Simulation summary

* monoclinic C₇H₆As₂ (P2₁): HSE06+D3 conduction-band effective mass 1.44 m_0
* TlNiAlF6 (P312), +3.6% biaxial strain in the (0001) plane: WC (remark: doubtful) conduction-band effective mass 5.47 m_0
* rhombohedral Ni₂FeTaO₆ (R3): DFT-PBEsol (remark: doubtful) conduction-band effective mass 3.70 m_0
* orthorhombic C₆H₂Br₂N₂O (P2₁2₁2₁), at 3 GPa: SOGGA11 (remark: doubtful) conduction-band effective mass 4.71 m_0